First-principles data

Formula; Case; Theory; Remark; E_pot relative to the resting slab plus the isolated projectile [eV]
NH2/NH-terminated amorphous Si3N4 after structural rearrangement; one impact of a neutral 25 eV Ne atom, incident along the normal, aimed at a point 0.1 Å from the highest Si atom, on a line that passes 0.60 Å from H 0.7 Å above the top and 0.66 Å from N at the top, slab at 0 K, at the moment of the greatest force on the projectile; RPBE on r2SCAN geometries; "not checked against measurements; one trajectory, not a mean; a learned potential made the glass"; 8.84
initially bare monoclinic HfO2(-111), after adding 5.3 HF per nm²; one impact of a neutral 25 eV Ar atom, incidence along the surface normal, lateral distance 1.68 Å to the H atom 0.8 Å below the top and 1.51 Å to the O atom 1.7 Å below the top, slab temperature 0 K, at peak projectile force; PBEsol on r2SCAN geometries; "not checked against measurements; one trajectory, not a mean"; 18.68
reconstructed amorphous SiO2 with F; one impact of a neutral 15 eV Ar atom, incident along the normal, aimed at a point 0.1 Å from the highest atom, which is F, on a line that passes 0.10 Å from F 0.8 Å above the top and 1.02 Å from Si 0.4 Å below the top, slab at 0 K, at the moment of the greatest force on the projectile; PBEsol on r2SCAN geometries; "not checked against measurements; one trajectory, not a mean; a learned potential made the glass"; 6.09
rearranged form of amorphous Al2O3 with F; one impact of a neutral 25 eV Ar atom, incident along the normal, on a line that passes 1.32 Å from F 0.7 Å above the top and 1.45 Å from Al 0.5 Å below the top, slab at 0 K, at the moment of the greatest force on the projectile; RPBE on r2SCAN geometries; "not checked against measurements; one trajectory, not a mean; a learned potential made the glass"; 8.49
monolayer of WSe2; one impact of a neutral 50 eV Ar atom, incident along the normal, aimed at a point 0.1 Å from the middle of the widest gap between the top atoms, on a line that passes 1.81 Å from Se at the top and 1.94 Å from Se at the top, slab at 0 K, at the moment of the greatest force on the projectile; PBEsol on r2SCAN geometries; "not checked against measurements; one trajectory, not a mean"; 13.78
bare W(110); one impact of a neutral 25 eV O atom, incident along the normal, on a line that passes 0.87 Å from W at the top and 0.84 Å from W 2.1 Å below the top, slab at 0 K, at the moment of the greatest force on the projectile; PBEsol on r2SCAN geometries; "not checked against measurements; one trajectory, not a mean"; 9.67